Calculated properties

MS2 run on TaZnGa2 [P4/mmm], lattice parameters set to TaZnAl2 values (remark: doubtful) finished: mean Fermi velocity = 6.125 10⁵ m/s
PBEsol run on RbPrSe2 [R-3m], at 0.5 GPa finished: mean Fermi velocity = 0.421 10⁵ m/s, spin polarisation near the Fermi level = 100 %, largest spin moment on one atom = 1.933 μB
WC run on LiCu3 [Pm-3m], lattice parameters set to AuCu3 values (remark: doubtful) finished: mean Fermi velocity = 8.007 10⁵ m/s
TPSS run on TiMoRu2 [P4/mmm], (100) biaxial strain, ε = -0.8% finished: mean Fermi velocity = 4.268 10⁵ m/s
optPBE-vdW run on EuNi [Cmcm], lattice parameters set to EuPd values finished: mean Fermi velocity = 0.425 10⁵ m/s, spin polarisation near the Fermi level = 92.07 %, largest spin moment on one atom = 6.565 μB
LDA run on AgInS2 [P3m1] (remark: doubtful) finished: mean Fermi velocity = 2.647 10⁵ m/s
PBEsol run on Ga2RuIr [Fm-3m] (remark: doubtful) finished: mean Fermi velocity = 7.030 10⁵ m/s
LDA (VWN) run on ScRhPtSn [I-4m2] finished: mean Fermi velocity = 2.709 10⁵ m/s